Compound  Space group  System  Functional  Remark  Effective activation energy at 300 °C of diffusion by the Nb vacancy, formation plus migration (along c) [eV]  Effective activation energy at 300 °C of diffusion by the Si antisite-vacancy pair, formation plus migration (along c) [eV]  Effective activation energy at 300 °C of diffusion by the divacancy, formation plus migration (along c) [eV]
NbSi2  P6222  0.2 at.% excess Si  RPBE + dilute-defect thermodynamics  the same calculation in r2SCAN missed its lab check on diffusion in compounds; a lower path may exist  4.70  3.73  5.57